When the reaction HfCp(NMe2)3 → C11H22HfN3* + H* (by C-H scission; HfCp(NMe2)3 = (cyclopentadienyl)tris(dimethylamido)hafnium) at a full inhibitor layer of C6H6 (bound by C6H6 → C6H5* + ½ H2; 2.7 per nm²) on bare W(110) (1.48 nm² cell) is calculated with r²SCAN+rVV10, the transition-state Bader charge of the reacting W atom is 0.23 e, the transition-state Bader charge of the reacting C atom is 0.59 e and the transition-state Bader charge of the reacting H atom is -0.33 e.